[r2SCAN+rVV10] orthorhombic POF (space group Pna21, orthorhombic): electric field gradient Vzz at F = 16.4 ×10²¹ V/m², asymmetry parameter of the electric field gradient at F = 0.11
[r2SCAN meta-GGA] orthorhombic Ca2CuUS5 (space group Cmc21, orthorhombic): electric field gradient Vzz at Cu = 3.37 ×10²¹ V/m², asymmetry parameter of the electric field gradient at Cu = 0.93, Cu quadrupolar coupling constant CQ (absolute value) = 17.9 MHz, highest Cu NQR frequency = 10.2 MHz
[r2SCAN meta-GGA] tetragonal Y2MgRh4Ge3 (space group P-4m2, tetragonal): electric field gradient Vzz at Y = 3.02 ×10²¹ V/m², asymmetry parameter of the electric field gradient at Y = 0.10, electric field gradient Vzz at Mg = -0.25 ×10²¹ V/m², asymmetry parameter of the electric field gradient at Mg = 0.00, Mg quadrupolar coupling constant CQ (absolute value) = 1.23 MHz, highest Mg NQR frequency = 0.368 MHz
[r2SCAN+rVV10] trigonal Pb2SCl2 (space group P-3m1, trigonal): electric field gradient Vzz at Pb = 4.88 ×10²¹ V/m², asymmetry parameter of the electric field gradient at Pb = 0.00, electric field gradient Vzz at S = -1.06 ×10²¹ V/m², asymmetry parameter of the electric field gradient at S = 0.00, S quadrupolar coupling constant CQ (absolute value) = 1.77 MHz, highest S NQR frequency = 0.887 MHz
[r2SCAN meta-GGA] Nb4InC2N (space group P-6m2): electric field gradient Vzz at In = -23.5 ×10²¹ V/m², asymmetry parameter of the electric field gradient at In = 0.00, In quadrupolar coupling constant CQ (absolute value) = 438 MHz, highest In NQR frequency = 73.1 MHz, electric field gradient Vzz at C = 0.34 ×10²¹ V/m², asymmetry parameter of the electric field gradient at C = 0.00
[r2SCAN+rVV10] monoclinic C6H14CuN2O5 (space group C2/c, monoclinic): electric field gradient Vzz at N = -5.77 ×10²¹ V/m², asymmetry parameter of the electric field gradient at N = 0.55, N quadrupolar coupling constant CQ (absolute value) = 2.85 MHz, highest N NQR frequency = 2.53 MHz, electric field gradient Vzz at Cu = -10.1 ×10²¹ V/m², asymmetry parameter of the electric field gradient at Cu = 0.45
[r2SCAN+rVV10] monoclinic C2H6SeSCl2 (space group P21, monoclinic): electric field gradient Vzz at Se = -92.2 ×10²¹ V/m², asymmetry parameter of the electric field gradient at Se = 0.22, electric field gradient Vzz at S = -17.0 ×10²¹ V/m², asymmetry parameter of the electric field gradient at S = 0.06, S quadrupolar coupling constant CQ (absolute value) = 28.6 MHz, highest S NQR frequency = 14.3 MHz
[r2SCAN+rVV10] C11H15NO4 (space group P21): electric field gradient Vzz at N = -2.82 ×10²¹ V/m², asymmetry parameter of the electric field gradient at N = 0.83, N quadrupolar coupling constant CQ (absolute value) = 1.39 MHz, highest N NQR frequency = 1.33 MHz